When MgCd2TeSe2 (Cmc21) is calculated with r²SCAN+rVV10, the enthalpy of formation is -0.9 eV/atom.

When TaTe2 (Pnma, #62) is calculated with r²SCAN+D4, the enthalpy of formation is -0.4 eV/atom.

When Cd2Au2O7 (Fd-3m, #227) is calculated with DFT (r2SCAN), the enthalpy of formation is -0.5 eV/atom.

When Li6YN3 (C2/m, #12) is calculated with hybrid DFT (HSE06), the enthalpy of formation is -0.6 eV/atom.

We ran DFT (r2SCAN) on Pt6SnTe (I4mm, #107) and found that its enthalpy of formation is -0.2 eV/atom.

When MgCd2ZnTe4 (P-4m2, #115) is calculated with DFT (r2SCAN), the enthalpy of formation is -0.7 eV/atom.

We ran DFT (r2SCAN) on RbHf4Ta2N9 (Cmcm, #63) and found that its enthalpy of formation is -1.5 eV/atom.

We ran DFT (r2SCAN) on BaBi(BO3)(TeO3) (R3, #146) and found that its enthalpy of formation is -1.9 eV/atom.